Q: What does r2SCAN give for interstitial H in Zr3Cu4Si6 (space group I4/mmm)?
A: The binding energy of one added H atom is -0.46 eV, the volume that one added H atom takes up is 2.7 Å³ and the change of the cell's net moment with one H atom added is 0.00 μB.

Q: What does r2SCAN give for monoclinic NaLaTi₂O₆ (space group P2₁/m)?
A: The net magnetic moment is 0.0 μB/atom.

Q: What does r2SCAN give for PaUAs4 (space group P21/m)?
A: The formation energy is -1.0 eV/atom.

Q: What does r2SCAN give for rhombohedral Pb₃Te₄ (space group R3̄m)?
A: The volume is 35 Å³/atom.